DFT results

compound, space group, theory, remark, result
stillwellite-type barium borophosphate, -, r2SCAN meta-GGA, -, electron effective mass m* 0.50 m₀
orthorhombic Ba₂MgTe₃, No. 62, r²SCAN+rVV10, -, ΔE_f -1.76 eV per atom
orthorhombic Mg₃InGa₇, No. 63, r2SCAN meta-GGA, -, average Bader volume of Mg 7.9 Å³; average Bader volume of In 30.8 Å³; average Bader volume of Ga 23.7 Å³
MgTiIrIn, P4mm, r2SCAN meta-GGA, "metallic, and in good metals electrons carry most of the heat", Pugh's ratio B/G 1.63; longitudinal sound velocity v_L 4.46 km s⁻¹; transverse sound velocity 2.59 km s⁻¹; average sound speed v_avg 2.87 km s⁻¹; Debye temperature 328 K; minimum lattice thermal conductivity 0.79 W m⁻¹ K⁻¹
orthorhombic La₂RuP, No. 38, r2SCAN meta-GGA, -, volume-normalized absorption cross section of a small nanosphere in water (400–700 nm) 16 μm²/μm³; volume-normalized absorption cross section of a small nanosphere in water (700–1350 nm) 4.7 μm²/μm³
monoclinic C₆H₁₆Cl₄CoN₂, No. 15, r²SCAN+rVV10 shifted to the HSE06 gap, -, "E_onset (direct absorption, α = 1/μm) 4.82 eV; calculated absorption onset relative to the band gap 0.02 eV; E_onset (direct absorption, α = 10/μm) 6.78 eV; 589 nm absorption coefficient due to k-conserving transitions 0.00 per μm; ideal PCE at 0.5 μm absorber thickness (direct transitions only) 0.0 %"
rhombohedral Ca₃Pd₇Al₂, No. 166, r2SCAN meta-GGA, -, principal component of the electric field gradient at the aluminum site -3.16 ×10²¹ V/m²; asymmetry parameter η of the Al EFG tensor 0.00; absolute value of eQV_zz/h at the aluminum nucleus 11.2 MHz; maximum aluminum nuclear quadrupole resonance (NQR) frequency 3.36 MHz
monoclinic Rb₃SbCl₆, No. 14, r²SCAN+rVV10, -, calculated band-gap energy 3.79 eV
monoclinic La₃FeBr₃, No. 11, r²SCAN+rVV10, -, cell volume per atom 31.5 Å³/atom
tetragonal NpPd₂Si₂, No. 139, r2SCAN meta-GGA, -, intraband plasma frequency 4.02 eV; RMS Fermi velocity 4.42 ×10⁵ m/s; figure of merit ρ_0λ 14.1 ×10⁻¹⁶ Ω m²; lowest plasma frequency ω_p 3.66 eV; largest principal value of ω_p 4.67 eV; resistivity–mean free path product along the best axis 10.8 ×10⁻¹⁶ Ω m²
monoclinic BaPd₃Te₂, No. 12, r2SCAN meta-GGA, -, intensity reflection coefficient at 450 nm 34 %; intensity reflection coefficient at 550 nm 34 %; intensity reflection coefficient at 633 nm 27 %; intensity reflection coefficient at 650 nm 26 %
SrCu6Al6, Immm, r2SCAN meta-GGA, -, elastic stiffness constant C44 56.2 GPa; elastic stiffness constant C55 72.0 GPa; elastic stiffness constant C66 68.4 GPa